Calculated properties

* monoclinic ordered Si1.5Ge1.5N4 in Pm: LAK (remark: doubtful: it includes the strain energy of another functional's geometry) energy of mixing from Si3N4 and Ge3N4 in the P63/m structure 22.15 meV/atom
* monoclinic ordered Si0.5Ge2.5N4 in Pm: PBEsol energy of mixing from Si3N4 and Ge3N4 in the P63/m structure 9.223 meV/atom